## tetragonal (P42/nmc) ZrO2 with La on 3.12% of the cation sites, Gd on 3.12% of the cation sites and compensating vacancies on 1.56% of the O sites, stress-free, one quasi-random Zr30LaGdO63 cell
HSE06 on r2SCAN+rVV10 geometries results
remark: not checked against measurements; 4f levels left out
E_HOMO − E_HOMO(polar Pca2_1 phase), anion-aligned: -0.10 eV
conduction band edge relative to that of the polar Pca21 phase, with levels aligned at the anions: 0.66 eV

## ScGe (Cmcm)
r2SCAN with spin–orbit coupling results
remark: not checked against measurements
a-axis ρ₀λ figure of merit in the constant-mean-free-path approximation: 50.4 ×10⁻¹⁶ Ω m²
ρ₀λ product along b (constant mean free path approximation): 29.5 ×10⁻¹⁶ Ω m²
resistivity–mean free path product for transport along c, constant-λ approximation: 7.41 ×10⁻¹⁶ Ω m²
direction-averaged ρ₀λ product (constant mean free path approximation): 15.9 ×10⁻¹⁶ Ω m²

## WSi2 (I4/mmm), C11b structure, in biaxial tension in (100), equal strains in the plane, free along its normal
DFT (r2SCAN) results
initial slope of the equibiaxial stress–strain curve: 570 GPa

## Al₀.₆₇Sc₀.₃₃N:P (wurtzite, 4.17% of anion sites substituted), unstressed, disorder represented by a single Al₃₂Sc₁₆P₂N₄₆ quasirandom cell
DFT (r2SCAN) results
remark: the same calculation in r2SCAN+rVV10 missed its lab check
kt²: 13.6 %

## amorphous SiO₂ with 4.1 OH/nm², tetrakis(tert-butoxo)hafnium adsorbed on a full inhibitor layer of (dimethylamino)trimethylsilane (bound by SiMe3(NMe2) + H* → SiC3H9* + C2H7N; 2.8 per nm²), less one molecule per cell,, supercell area of 1.45 nm²
HSE06-D3(BJ)//r2SCAN+rVV10 results
remark: not checked against measurements; one patch of a glass that a learned potential made; the slab has a lower form
E_ads of the molecule (negative = bound): -1.01 eV

## reaction NbCp(CO)4* → Nb(cyclo[CCHCHCHCH])(CO)4* + H* on Si-terminated NbSi2(10-12) precovered with 15.6 Nb per nm², A = 2.05 nm²
rev-vdW-DF2 results
remark: the barrier may be too high, as the path starts above the reactants' lowest state
C-H bond length in the transition state (breaking bond): 1.54 Å
magnitude of the TS imaginary frequency with the slab atoms held fixed: 1019 cm-1
q_ads(TS), net Bader charge: -5.50 e
ZPE correction to the forward barrier: -0.29 eV

## gas-phase dissociation Co(CO)(NO)(CNMe) → Co(CO)(CNMe) + NO, CNMe: methyl isocyanide
r2SCAN-D4//ωB97X-D3(BJ) results
remark: not checked against measurements; the double hybrid and the other functionals disagree
bond dissociation energy D_0: 2.35 eV

## rearranged, initially bare monoclinic HfO₂(001) surface at an adsorbed HBr coverage of 2.8 nm⁻², removal of one surface atom as H2O(g), cell area 1.05 nm²
rev-vdW-DF2//r2SCAN+rVV10 results
remark: not checked against measurements; an upper bound
removal energy of the most easily removed site found, with surface species providing any ligands: 1.70 eV

## non-polar Pbcn phase of HfO₂ with 9.38% of the cations replaced by Cd and 4.69% of the O sites vacant for charge compensation, unstressed, disorder represented by a single Hf₂₉Cd₃O₆₁ quasirandom cell
r2SCAN+rVV10 results
effective number of nearest neighbors of Cd: 4.9
average bond length l_av of Cd: 2.231 Å
effective number of nearest neighbors of Hf: 5.6
average bond length l_av of Hf: 2.070 Å
effective number of nearest neighbors of O: 2.9
average bond length l_av of O: 2.079 Å

## amorphous InGaZnO4, O atom (bonded to 1 Ga and 2 Zn at 1.86 to 1.96 Å), defect-free, quenched sample 4
HSE06 on r2SCAN geometries results
remark: such values missed their lab check; a learned potential made the glass
¹⁷O quadrupolar coupling constant C_Q: 5.68 MHz

## CH3Cl adsorbed on Co/Si-terminated CoSi2(110)
r2SCAN+rVV10//rev-vdW-DF2 results
remark: the same calculation in rev-vdW-DF2 missed its lab check on binding energies
ΔG_ads (harmonic approximation, 200 °C, 10 Pa): 0.48 eV
ΔG_ads (harmonic approximation, 300 °C, 10 Pa): 0.69 eV
ΔG_ads (harmonic approximation, 400 °C, 10 Pa): 0.91 eV

## gaseous IrO2I2⁺, singlet, rearranged, cation of: diiododioxoiridium
ωB97X-D3(BJ) results
closest Ir-O distance: 1.658 Å
closest Ir-I distance: 2.527 Å